DFT results

* copper nickel silicide (CuNiSi₄) in R3̄m: HISS density of states within about 0.2 eV of the Fermi energy 0.228 states/eV per atom
* Bi₂SbS in R3̄m: PBEsol density of states within about 0.2 eV of the Fermi energy 0.504 states/eV per atom, mean Fermi speed 9.831 10⁵ m/s
* 1T-niobium ditelluride: r2SCAN+D3(BJ) density of states within about 0.2 eV of the Fermi energy 0.633 states/eV per atom, mean Fermi speed 4.525 10⁵ m/s
* TaRhIr2 in P4/mmm: SCAN density of states within about 0.2 eV of the Fermi energy 0.352 states/eV per atom, mean Fermi speed 6.256 10⁵ m/s
* MnCo2Al in Fm-3m: TM (remark: doubtful: the average over energy may be far from the value at the Fermi level itself, and can even change the other way) density of states within about 0.2 eV of the Fermi energy 0.506 states/eV per atom
* In₄N₂PAs in R3m: LDA density of states within about 0.2 eV of the Fermi energy 0.147 states/eV per atom
* Ca-Au-Cu compound Ca₂AuCu in P4/mmm: rev-vdW-DF2 density of states within about 0.2 eV of the Fermi energy 0.699 states/eV per atom, mean Fermi speed 6.123 10⁵ m/s
* Ca-Au-Ga compound Ca₂Au₃Ga in Pmm2: r2SCAN density of states within about 0.2 eV of the Fermi energy 0.477 states/eV per atom, G_Hill 20.90 GPa, Hill Young's modulus EH 56.41 GPa, Poisson's ratio (Hill) 0.349, polycrystalline longitudinal elastic wave velocity vl 3.123 km/s, aggregate shear-wave velocity VS 1.503 km/s